Simulation summary

| Crystal | Symmetry | System | Theory | Remark | Result |
|---|---|---|---|---|---|
| HfMoN2 | P-6m2 | - | PBE | doubtful: it includes the strain energy of another functional's geometry | ΔHf -0.87 eV atom⁻¹ |
| BaLa2TiO6 | #155 | P = 8 GPa | PW91 | - | mean atomic volume 16.5 Å^3/atom |
| Zr2InBiTe2 | P-4m2 | - | MS2 | doubtful | density of states N(E) averaged over approximately EF ± 0.2 eV 0.222 states/eV per atom |
| AgMnO2 | #194 | - | vdW-DF | not the ground state | net magnetic moment μ 0.99 μB per atom |